Computed values

Compound  Space group  Case  Theory  Remark  Result
a-Al₂O₃ (7.2 OH/nm²)  -  Al atom (in C2H6Al; bonded to 2 C, and to 2 O of the surface) of reacted AlMe3 (split into C2H6Al (on O) and CH3 (on Al)), 0.90 nm⁻² coverage  r2SCAN ΔSCF on r2SCAN+rVV10 geometries  not checked against measurements; one small patch, and a learned potential made the glass; the surface is metastable, as it has a lower form; other products may be lower  Al 2p3/2 chemical shift referenced to Al bonded to 3 C in trimethylaluminum (TMA) vapor -0.99 eV; initial-state part of the Al 2p3/2 shift (relative to Al bonded to 3 C in gaseous AlMe3) 0.00 eV; final-state (screening) part of the Al 2p3/2 shift (relative to Al bonded to 3 C in gaseous AlMe3) -0.99 eV
a free-standing (101) film of 6 cation layers cut from tetragonal (P42/nmc) HfO2  -  indexed on a 3.6 × 3.6 × 5.2 Å cell, bare, doped with 2 La for Hf and 1 O vacancy per 45 Å² cell, dopants in the outermost cation layer  PBEsol on r2SCAN+rVV10 geometries  not checked against measurements; the doped film is only metastable  energy of solution of lanthanum from hexagonal La₂O₃, forming monoclinic HfO₂ -1.099 eV per La; vacuum-level step change ΔΔE_vac (doped minus undoped, dopant side minus opposite side) -0.52 eV
gallium nitride (GaN)  -  fluorine–fluorine complex (Fᵢ–Fᵢ), charge -2, atom: Ga with 2 F at 1.91 Å and 3 N at 1.96 to 1.97 Å, 1.9 Å from the defect  HSE06 ΔSCF on r2SCAN geometries  such values missed their lab check, which had only other elements  Ga 2p core-level shift (CLS) referenced to the ideal bulk crystal -0.45 eV
reaction Rh(C2H4)2(acac)* + H* → Rh(C2H4)2* + Hacac* on Rh(211)  -  Hacac: acetylacetone (enol), acac: acetylacetonate  harmonic transition-state theory on rev-vdW-DF2  this method missed its lab check on barriers; only an estimate, as no saddle converged  log₁₀(k1/s⁻¹), forward step, per site with θ = 1 for each adsorbed reactant, T = 200 °C 1.1; log₁₀(k1/s⁻¹), forward step, per site with θ = 1 for each adsorbed reactant, T = 300 °C 3.4; log₁₀(k1/s⁻¹), forward step, per site with θ = 1 for each adsorbed reactant, T = 400 °C 5.0
gas-phase reaction BCl3 + NH3 → BCl2(NH2) + HCl  -  -  PBE0-D3(BJ)  not checked against measurements  ΔrH(298 K) -52.2 kJ mol⁻¹; ΔrS(298 K, 1 bar) -1 J/(mol K)
bare (101)-oriented anatase TiO₂ substrate  -  ordered monolayer of the phosphonic acid C12H11O3P (R-PO(OH)2 → RPO3H* + H*, R = biphenyl-4-yl, H* on a surface anion), surface density 5.17 molecules per nm², 2 in each cell  optB88-vdW on rev-vdW-DF2 geometries  this kind of calculation missed its lab check; such changes were mostly too negative; not every molecule is bonded to the surface; protons moved, so the layer isn't quite the equation's product  work function shift relative to the uncoated surface, from the vacuum potential step in the absence of band bending -1.77 eV
wurtzite Ga₀.₆₇Sc₀.₃₃N(0001) capacitor with N-terminated MoN(0001) electrodes under short-circuit boundary conditions  -  8 cation layers thick, ordered alloy with zigzag minority-cation chains, NiAs-type MoN strained to match the film, abrupt interfaces, single domain  LDA on r2SCAN+rVV10 geometries  the same calculation in r2SCAN+rVV10 missed its lab check; an electrode reconstructed; includes any change in the interface's bonding  n-type Schottky barrier for P away from the electrode relative to P toward it 0.22 eV
copper (Cu)  No. 225  substitutional W-F pair (both on Cu sites), 108-atom host supercell  RPBE on rescaled r2SCAN geometries  not checked against measurements; only an order of magnitude, with no vibrational entropy  log10 of the equilibrium association constant K = [XY]/([X][Y]) in dilute solution at 100 °C (pair and free-solute concentrations per host atom) 2.1; log10 of the equilibrium association constant K = [XY]/([X][Y]) in dilute solution at 400 °C (pair and free-solute concentrations per host atom) 1.1